Simulation summary

formula & space group & case & method & remark & defect formation energy [eV] \\
\hline
Sr2MgPd4Sb3 & P-4m2, No. 115 & Vac_{Sb} (q = 0) center (4-fold site), 30-atom cell, from the pure elements & DFT-LDA & doubtful: it includes the strain energy of another functional's geometry & 3.86 \\
Pd6AgBi & P4/mmm & neutral Bi interstitial, 32-atom cell, from the pure elements & r2SCAN meta-GGA & doubtful & 3.31 \\
Ba2Zn6Sn3 & P31m, No. 157 & Zn_{i} (q = 0) center, 33-atom cell, from the pure elements & DFT (PBEsol) & - & 0.10 \\
La6CO5 & C2/m, No. 12 & O_{i} (q = 0) center, 36-atom cell, from the pure elements & r2SCAN meta-GGA & doubtful & -4.14 \\
Sr3GeO5 & P-43m, No. 215 & O_{i} (q = 0) center, 36-atom cell, from the pure elements & PBEsol+D3(BJ) & doubtful: it includes the strain energy of another functional's geometry & -0.49 \\
InAl3As4 & P3m1, No. 156 & Vac_{As} (q = 0) center (site 2 of 4), 32-atom cell, from the pure elements & HSE06 hybrid DFT & doubtful: it includes the strain energy of another functional's geometry & 3.94 \\
BaAuZn2Ge & I4mm, No. 107 & Zn_{Ge} (q = 0) center, 25-atom cell, from the pure elements & r2SCAN+SOC & doubtful: it includes the strain energy of another functional's geometry & 0.68 \\
Pd5CuSe8 & I-4m2, No. 119 & C_{i} (q = 0) center, 28-atom cell, from the pure elements & r2SCAN+SOC & doubtful: it includes the strain energy of another functional's geometry & 3.50 \\
Ba2Pd6SiP & R-3m & neutral Ba vacancy, 30-atom cell, from the pure elements & DFT (PBEsol) & - & 3.64 \\
Pt2CuZn & I4/mmm, No. 139 & Vac_{Pt} (q = 0) center, 32-atom cell, from the pure elements & r2SCAN meta-GGA & - & 1.53 \\
SrHOI & P63mc & neutral H vacancy, 32-atom cell, from the pure elements & r2SCAN meta-GGA & - & 2.82 \\
La6YS8 & I4/mmm, No. 139 & Vac_{S} (q = 0) center (6-fold site), 30-atom cell, from the pure elements & r2SCAN meta-GGA & - & 5.33 \\
Hf3VC4 & Pm-3m, No. 221 & Va_{Hf} (q = 0) center, 32-atom cell, from the pure elements & BEEF-vdW & doubtful: it includes the strain energy of another functional's geometry & 7.36 \\
InGaSe3 & C2/m, No. 12 & Vac_{Se} (q = 0) center (2-fold site), 30-atom cell, from the pure elements & HSE06+D3(BJ) & doubtful: it includes the strain energy of another functional's geometry & 2.64 \\
Ca3ZrTa3N8 & R-3m & neutral Ta vacancy, 30-atom cell, from the pure elements & DFT (PBEsol) & - & 9.91 \\
ScBi2S4Br & C2/m, No. 12 & S_{Bi} (q = 0) center, 48-atom cell, from the pure elements & HSE06 hybrid DFT & - & 3.08 \\